Computed values

| Crystal | Space group | Functional | Result |
|---|---|---|---|
| scandium zinc silicide (ScZnSi) | P6_3/mmc | DFT (r2SCAN) | mean Bader charge (Sc) 1.48 e; mean Bader charge (Zn) -0.38 e; mean Bader charge (Si) -1.10 e |
| Rb(NH3)2I | C2/c | r²SCAN+rVV10 shifted to the HSE06 gap | refractive index at 589 nm (nearly perpendicular to the bc plane) 1.66; refractive index at 589 nm (along b) 1.68; refractive index at 589 nm (at 3° from c) 1.71 |
| AgAlSn intermetallic | P-1 | DFT (r2SCAN) | formation energy 0.10 eV per atom |
| Mg2AgGa5 | I4/mmm | DFT (r2SCAN) | mean Bader basin volume (Mg) 6.7 Å³; mean Bader basin volume (Ag) 21.9 Å³; mean Bader basin volume (Ga) 22.4 Å³ |
| potassium uranium niobium oxide (KUNbO6) | Pnma | DFT (r2SCAN) | energy above hull 0.0 meV/atom; cohesive energy 6.35 eV/atom; density 5.90 g/cm³; formation energy with spin-orbit coupling -3.056 eV/atom |
| iridium vanadium telluride (IrV2Te6) | C2/m | DFT (r2SCAN) | states at the Fermi level per eV per atom of its element (Ir 5d) 0.14; states at the Fermi level per eV per atom of its element (V 3d) 0.43; states at the Fermi level per eV per atom of its element (Te 5s) 0.009; states at the Fermi level per eV per atom of its element (Te 5p) 0.14 |
| lithium dysprosium telluride (LiDyTe2) | P-3m1 | r²SCAN+rVV10 | electrons per atom (filled shells, Dy 5d) 1.9; electrons per atom (filled shells, Te 5s) 1.7; band centre from the valence band top (filled shells, Te 5s) -10.50 eV; electrons per atom (filled shells, Te 5p) 4.7; band centre from the valence band top (filled shells, Te 5p) -2.08 eV |
| hafnium ruthenium antimonide (Hf6RuSb2) | P-62m | DFT (r2SCAN) | quadrupole coupling size (Sb) 35.6 MHz; highest NQR line (Sb) 10.7 MHz |
| copper scandium selenide (CuSc6Se5) | C2/m | DFT (r2SCAN) | states at the Fermi level 0.28 per eV per atom |
| silver plutonium bromide (AgPuBr5) | C2/c | r²SCAN+rVV10 | electron mass (at 10° from [10−1]) 5.9 m_e; electron mass (along b) 11 m_e; electron mass (at 9° from [101]) 13 m_e |
| VNi2Ir intermetallic | I-4m2 | DFT (r2SCAN) | reflectance (450 nm) 74 %; reflectance (550 nm) 69 %; reflectance (633 nm) 65 %; reflectance (650 nm) 64 % |
| ytterbium zinc fluoride (YbZnF4) | P2_1/c | DFT (r2SCAN) | electrons per atom (filled shells, Yb 5d) 0.9; band centre from the Fermi level (filled shells, Yb 5d) -7.39 eV; electrons per atom (filled shells, Yb 4f) 13.5; band centre from the Fermi level (filled shells, Yb 4f) -1.07 eV; electrons per atom (filled shells, Zn 3d) 10; band centre from the Fermi level (filled shells, Zn 3d) -7.54 eV |
| KAg2PSeS3 | Cm | DFT (r2SCAN) | electron effective mass 0.25 electron masses |
| Li2AuBi intermetallic | F-43m | DFT (r2SCAN) | absorption of a small sphere in water (400 to 700 nm) 11 μm²/μm³; absorption of a small sphere in water (700 to 1350 nm) 7.8 μm²/μm³ |
| platinum aluminum germanide (Pt5Al2Ge) | Pbam | DFT (r2SCAN) | quadrupole coupling size (Ge) 42.9 MHz; highest NQR line (Ge) 6.85 MHz |
| manganese titanium sulfide (MnTi6S12) | C2/m | DFT (r2SCAN) | mean Bader charge (Mn) 1.29 e; mean Bader charge (Ti) 1.81 e; mean Bader charge (S) -1.02 e |
| strontium manganese iridium phosphide (SrMnIrP2) | I-4m2 | DFT (r2SCAN) | electrons per atom (filled shells, Mn 3d) 5.8; band centre from the Fermi level (filled shells, Mn 3d) -2.57 eV; electrons per atom (filled shells, Ir 5d) 8.1; band centre from the Fermi level (filled shells, Ir 5d) -3.80 eV; electrons per atom (filled shells, P 3p) 4.0; band centre from the Fermi level (filled shells, P 3p) -4.30 eV |
| nickel palladium fluoride (NiPd2F9) | P321 | r²SCAN+U | other spins edge below the valence band top 1.32 eV; other spins edge above the conduction band bottom 0.22 eV |
| Cs2Cr2UO9(NO3)2 | P-1 | DFT (r2SCAN) | hole mass (at 2° from [1−1−1]) 33 m_e |
| orthorhombic indium(III) molybdate | - | DFT (r2SCAN) | density 3.74 g/cm³ |
| Pd8Bi2Se | Immm | DFT (r2SCAN) | plasma frequency 3.60 eV; rms Fermi velocity 4.09 ×10⁵ m/s; resistivity times mean free path 16.9 ×10⁻¹⁶ Ω m²; lowest plasma frequency 2.53 eV; highest plasma frequency 4.20 eV; resistivity times mean free path along best axis 13.4 ×10⁻¹⁶ Ω m² |
| potassium niobium bromide (K2Nb3Br9) | C2/m | hybrid DFT (HSE06) | calculated least direct gap 1.47 eV; calculated band gap with spin-orbit coupling 1.43 eV |
| Mn13Fe2 intermetallic | P-1 | DFT (r2SCAN) | electrons per atom (filled shells, Mn 3d) 5.6; band centre from the Fermi level (filled shells, Mn 3d) -3.36 eV; electrons per atom (filled shells, Fe 3d) 6.8; band centre from the Fermi level (filled shells, Fe 3d) -2.47 eV |
| CaY3Pd12 intermetallic | P4/mmm | DFT (r2SCAN) | mean interband ε2 from 800 to 2500 nm 9.8 |
| yttrium nickel sulfide (Y2NiS) | Cmcm | DFT (r2SCAN) | volume 20.9 Å³ per atom |
| Ca3In2Ga9 intermetallic | Immm | DFT (r2SCAN) | states at the Fermi level per eV per atom of its element (Ca 3d) 0.30; states at the Fermi level per eV per atom of its element (In 5s) 0.090; states at the Fermi level per eV per atom of its element (In 5p) 0.27; states at the Fermi level per eV per atom of its element (Ga 4s) 0.076; states at the Fermi level per eV per atom of its element (Ga 4p) 0.25 |
| lead magnesium bromide (PbMgBr4) | P2/m | r²SCAN+rVV10 | mean Bader charge (Pb) 1.17 e; mean Bader charge (Mg) 1.72 e; mean Bader charge (Br) -0.72 e |
| Sm(IO3)3·2H2O | P-1 | r²SCAN+rVV10 | hole density of states mass 9.1 m_e; effective density of valence states at 300 K 6.9e+20 per cm³; distance to the next valence band 0.01 eV |
| delafossite AgInO2 | R-3m | DFT (r2SCAN) | shear modulus 31.7 GPa; Young's modulus 87.7 GPa; Poisson ratio 0.38; density 7.17 g/cm³; hydrostatic bulk modulus 122 GPa; universal anisotropy index 6.2 |
| barium nickel plutonium oxide (Ba2NiPuO6) | Fm-3m | r²SCAN+U | mean Bader basin volume (Ba) 22.0 Å³; mean Bader basin volume (Ni) 8.7 Å³; mean Bader basin volume (Pu) 13.3 Å³; mean Bader basin volume (O) 12.8 Å³ |
| cesium aluminum silicide (CsAlSi) | P4/nmm | r²SCAN+rVV10 | states at the Fermi level 0.17 per eV per atom |
| PtAu6Zn10 | P-31m | DFT (r2SCAN) | formation energy -0.23 eV per atom |